First-principles data

When the H interstitial near the amorphous Al2O3/bixbyite In2O3(001) interface (amorphous Al2O3 layer, 0.6 Å away from interface 2, bonded to 1 oxygen when the charge is +1 and to 2 aluminum when it is -1) is calculated with TASK (remark: one site in one model; a metastable level in HSE06; its depth differs with its charge; the same calculation in HSE06 missed its lab check), the transition level above valence band of bixbyite In2O3 (0/-1) is 1.44 eV.